Simulation summary

According to r²SCAN, the (201) brannerite-type ZnV2O6 surface (O termination above O) has a surface energy per unit area of 0.5 J m⁻². According to r2SCAN+rVV10, the (10-2) C5H10ErNO8 surface (P2_1, monoclinic) (H (out of HO) termination above H, O (out of 3 O), H2N (out of H4NO), half a plane of C, CH, H, H (out of CHO), O (out of HO2), HO (out of HO2), CO (out of CHO), half a plane of C, H2O (out of H4NO), 2 O (out of 3 O), Er, C, O (out of HO) and HO) has a surface energy per unit area of 0.4 J m⁻². According to r2SCAN+rVV10, the (110) LiBa2N surface (P4_2/nmc, tetragonal) (Ba termination above N) has a surface energy per unit area of 0.3 J m⁻². According to r²SCAN, the (101) surface of Sc3P2 (Pnma) (ending in P (out of Sc2P) over 2 Sc (out of Sc2P) and ScP) has a surface energy per unit area of 1.2 J m⁻². At the r²SCAN level, the (111) Rb2SiF6 surface (Fm-3m, cubic) (Rb termination above 3 F) shows a surface energy per unit area of 0.1 J m⁻². At the r²SCAN level, the (001) surface of SrAg (Pnma) (ending in half a plane of SrAg over SrAg, SrAg, SrAg and SrAg) shows a surface energy per unit area of 0.5 J m⁻². According to r²SCAN, the (010) surface of Mn2B3 (Cmcm) (ending in Mn over B) has a surface energy per unit area of 1.9 J m⁻². According to r²SCAN, the (001) surface of YWN3 (C2/c) (ending in N over 2 N) has a surface energy per unit area of 1.7 J m⁻². According to r²SCAN, the (101) SrFe2As2 surface (I4/mmm, tetragonal) (half a plane of Sr termination above Fe) has a surface energy per unit area of 1.0 J m⁻². According to r2SCAN+rVV10, the (110) InAs2Se6 surface (C2/c, monoclinic) (Se termination above As) has a surface energy per unit area of 0.3 J m⁻². At the r²SCAN level, the (01-12) Sr2CaAg2Al7 surface (R-3m, rhombohedral) (AgAl2 termination above Sr) shows a surface energy per unit area of 0.8 J m⁻². At the r2SCAN+rVV10 level, the (110) surface of PdTe2O5 (C2/c) (ending in Te (out of TeO2) over O, 2 O (out of TeO2) and Te) shows a surface energy per unit area of 0.5 J m⁻². At the r2SCAN+rVV10 level, the (110) surface of Bi2O2Se (C2/c) (ending in Se over Bi) shows a surface energy per unit area of 0.3 J m⁻². At the r²SCAN level, the (001) ZrSiS surface (P4/nmm, tetragonal) (S termination above Zr) shows a surface energy per unit area of 0.4 J m⁻². At the r²SCAN level, the (010) SrBi2B4O10 surface (P-1, triclinic) (half a plane of O termination above B) shows a surface energy per unit area of 0.6 J m⁻². According to r²SCAN, the (110) surface of ZrGeO4 (I41/a) (ending in O over O and ZrGe) has a surface energy per unit area of 1.6 J m⁻². At the r²SCAN level, the (10-11) Sr3GaN3 surface (P6_3/m, hexagonal) (Sr termination above N) shows a surface energy per unit area of 0.9 J m⁻². At the r²SCAN level, the (101) ErRuSi surface (Pnma, orthorhombic) (Er termination above ErSi) shows a surface energy per unit area of 1.4 J m⁻². According to r²SCAN, the (010) VCr2Ga surface (Ama2, orthorhombic) (half a plane of Ga termination above VCr) has a surface energy per unit area of 2.1 J m⁻². According to r²SCAN, the (21-34) Y3IrO6 surface (R-3, rhombohedral) (YO2 termination above YIrO2) has a surface energy per unit area of 1.4 J m⁻². According to r²SCAN, the (11-24) BiScMoO6 surface (P-31c, trigonal) (O termination above O and BiScMoO2) has a surface energy per unit area of 0.5 J m⁻². At the r²SCAN level, the (100) LaRhSi surface (P2_13, cubic) (Rh termination above La) shows a surface energy per unit area of 1.4 J m⁻². According to r²SCAN, the (1110) Zn5TeSe4 surface (I-4m2, tetragonal) (Zn5TeSe4 termination above Zn5TeSe4) has a surface energy per unit area of 0.4 J m⁻². According to r2SCAN+rVV10, the (100) C9H6CoN6O2 surface (C2/m, monoclinic) (N termination above N) has a surface energy per unit area of 0.2 J m⁻². At the r2SCAN+U level, the (111) Sr2CrTaO6 surface (Fm-3m, cubic) (half a plane of Cr termination above SrO3) shows a surface energy per unit area of 1.9 J m⁻². According to r²SCAN, the (10-10) surface of CrTi3S6 (R-3) (ending in CrTi3S6 over CrTi3S6) has a surface energy per unit area of 0.8 J m⁻². At the r²SCAN level, the (101) CoGe surface (Pnma, orthorhombic) (Ge termination above Ge and 2 Co) shows a surface energy per unit area of 1.8 J m⁻². According to r2SCAN+rVV10, the (10-10) BaAuAs surface (P6_3/mmc, hexagonal) (AuAs termination above 2 Ba) has a surface energy per unit area of 1.2 J m⁻². According to r2SCAN+rVV10, the (10-11) TlCrTe2 surface (P-3m1, trigonal) (half a plane of Tl termination above Te) has a surface energy per unit area of 0.6 J m⁻². At the r²SCAN level, the (10-10) Sr(BF4)3 surface (P6_3/m, hexagonal) (half a plane of F termination above half a plane of F and B) (remark: The work function lies outside the usual range, so it may be wrong) shows a surface energy per unit area of 0.1 J m⁻². According to r²SCAN, the (10-11) Ca2PtZn6 surface (P-3m1, trigonal) (Ca termination above Zn) has a surface energy per unit area of 1.0 J m⁻². At the r²SCAN level, the (110) Ca5Ag3 surface (I4/mcm, tetragonal) (half a plane of Ca2Ag2 termination above 2 Ca) shows a surface energy per unit area of 0.8 J m⁻².